formula	case	functional	remark	shortest Ni–Si interatomic distance [Å]	shortest Ni–Ti interatomic distance [Å]	Bader charge of the Ni solute [e]	increase in normal expansion over the pure, solute-free grain boundary [Å]
substitutional Ni (on Si) at the (113) twin interface in Strukturbericht C54 TiSi₂	areal solute density 2.79 atoms/nm², lattice parameters ordered a < b < c	r2SCAN	the solute changed the boundary's structure	2.26	2.63	-0.95	-0.17